Computed values

[r2SCAN+rVV10] hydroxylated hexagonal La2O3(0001), with 10.0 OH per nm², reaction O-Zr(NEtMe)3* + H2O → O-Zr(NEtMe)2(OH)* + HNEtMe (co-reactant's ligand exchange; following O-H* + Zr(NEtMe)4 → O-Zr(NEtMe)3* + HNEtMe; the grafted Zr is bonded to one O and one OH of the surface), 1.20 nm² cell: new Zr-O bond length in the product = 2.12 Å, new H-O bond length in the product = 0.97 Å